Calculated properties

| Compound | Space group | Theory | Volume [Å³/atom] |
|---|---|---|---|
| HfO5W | Pm | GGA-PBEsol | 13.6 |